First-principles data

compound; space group; method; highest magnetic moment on any atom [μB]; saturation magnetisation μ_0M_s [T]; lowest energy among non-FM spin configurations, referenced to FM [meV per magnetic atom]
WCrCl6F; #131; r2SCAN+U; 2.53; 0.00; -12
Mn3Rb2Te4; #68; r2SCAN+rVV10; 4.31; 0.00; -222